DFT results

r²SCAN predicts that a neutral copper-on-silver antisite in Ag2CuSnSe4 (I-42m) (periodic cell with 32 atoms) has a DOS within ~0.4 eV of E_F of 0.506 states/eV per atom.

r²SCAN gives Ba11SrZn12Ga4 (P1) a DOS within ~0.4 eV of E_F of 0.779 states/eV per atom.

GGA-PBEsol predicts that MgZn4 (C2/m) (remark: doubtful) has a DOS within ~0.4 eV of E_F of 0.303 states/eV per atom.

BLYP predicts that a neutral silicon vacancy in Sc4Si3 (I-43d) (periodic cell with 28 atoms) has a DOS within ~0.4 eV of E_F of 0.766 states/eV per atom.

r²SCAN predicts that TiAu2 (I4/mmm) has a DOS within ~0.4 eV of E_F of 0.509 states/eV per atom, a DOS spin polarization near E_F of 42.41 % and a maximum site-projected spin moment of 0.488 μ_B.

GGA-PBEsol gives a neutral W-on-Ga antisite in W2GaSi3 (P4mm) (24-atom cell) a DOS within ~0.4 eV of E_F of 0.244 states/eV per atom.

r2SCAN-L predicts that substitutional lead on the titanium site in AlB2-type TiB2 (1 out of 8) has a DOS within ~0.4 eV of E_F of 0.236 states/eV per atom.

HSE predicts that substitutional aluminum on the gallium site in TiPt2Ga (Pmmn) (1 out of 8) has a DOS within ~0.4 eV of E_F of 0.392 states/eV per atom.

SCAN+rVV10 gives HfV8Mo3 (P3m1) a DOS within ~0.4 eV of E_F of 0.775 states/eV per atom.

r²SCAN predicts that a neutral carbon interstitial in Nb2MoSi2 (P4/mbm) (periodic cell with 30 atoms) has a DOS within ~0.4 eV of E_F of 0.620 states/eV per atom.

r²SCAN gives V4ZnAlC2 (Amm2) a DOS within ~0.4 eV of E_F of 0.583 states/eV per atom.

GGA-PBEsol predicts that a neutral gold vacancy in BaAu6Si8 (R-3) (periodic cell with 30 atoms) has a DOS within ~0.4 eV of E_F of 0.367 states/eV per atom.

HISS gives a neutral Si vacancy (site 8 of 10) in GeSi13C2 (Cm) (32-atom cell) a DOS within ~0.4 eV of E_F of 0.086 states/eV per atom.

r2SCAN-L predicts that Ir3Ni5Si8 (Cm) has a DOS within ~0.4 eV of E_F of 0.235 states/eV per atom.

optB88-vdW gives TiTaSi (I4/mmm) a DOS within ~0.4 eV of E_F of 0.619 states/eV per atom.

r²SCAN gives Zn substituting for Al in Sr2CaPt7Al2 (C2/m) (1 in 6) a DOS within ~0.4 eV of E_F of 0.391 states/eV per atom.

r²SCAN gives substitutional zinc on the aluminum site (next to 6 Al and 6 Co) in Co2NiAl (R3m) (Zn doping level: 12.5%) a DOS within ~0.4 eV of E_F of 0.759 states/eV per atom, a DOS spin polarization near E_F of -51.74 %, a total magnetic moment per cell of 30.49 μ_B and a maximum site-projected spin moment of 1.967 μ_B.

vdW-DF2 predicts that Zr4Au3In (P4/mmm) has a DOS within ~0.4 eV of E_F of 0.992 states/eV per atom.

GGA-PBEsol gives CrNi3S4 (P-43m) a DOS within ~0.4 eV of E_F of 0.801 states/eV per atom and a maximum site-projected spin moment of 0.007 μ_B.

GGA-PBEsol gives a neutral oxygen vacancy (next to 1 Nb and 1 W) in NbWIrO9 (P3) (periodic cell with 36 atoms) a DOS within ~0.4 eV of E_F of 0.342 states/eV per atom.

HSEsol gives Ti4Co3Ni (Amm2) a DOS within ~0.4 eV of E_F of 0.494 states/eV per atom.

OFR2 gives a neutral aluminum vacancy in RuCo2NiAl4 (P4/mmm) (periodic cell with 32 atoms) (remark: doubtful: the average over energy may be far from the value at the Fermi level itself, and can even change the other way) a DOS within ~0.4 eV of E_F of 0.542 states/eV per atom.

r²SCAN predicts that substitutional sulfur on the nitrogen site (site 7 of 7) in Zr4V3N7 (R3m) (S doping level: 4.76%) (remark: doubtful: the cells may be in different spin or electronic states, so their differences needn't come from the stated change) has a DOS within ~0.4 eV of E_F of 0.433 states/eV per atom and a total magnetic moment per cell of 9.156 μ_B.

HSE gives substitutional silicon on the carbon site in Ta2CN (P-6m2) (1 out of 8) a DOS within ~0.4 eV of E_F of 0.431 states/eV per atom.